r2SCAN gives a neutral S vacancy in NaBa3SiS3 in I-43m (S-rich) a defect formation energy of 4.72 eV.

HSE06 gives monoclinic In2Si2O7 in C2/m, #12 a calculated direct band gap of 4.79 eV.